First-principles data

compound & symmetry & theory & mass of Mg taken up in step 1 relative to initial sample mass [%] \\
\hline
cubic Ga3Y & No. 221 & r2SCAN meta-GGA & 1.6 \\
Hf2NiGa3 & R-3m & r2SCAN meta-GGA & 1.3 \\
orthorhombic Cu3O6Sc & No. 65 & r2SCAN meta-GGA & 3.7 \\